Computed values

Fe2CuAl3 [P4/mmm], +1.5% uniaxial strain along [110], other dimensions held / r2SCAN / calculated band gap: 0.00 eV
ZrTa2SiC2 [P63mc] / r²SCAN-L / calculated band gap: 0.00 eV
NbW [#38] / r2SCAN / calculated band gap: 0.00 eV
ordered K0.25Rb0.75AgSe [I4mm, tetragonal], sheared by +3.6% between the [001] and [110] axes / r²SCANh / calculated band gap: 1.49 eV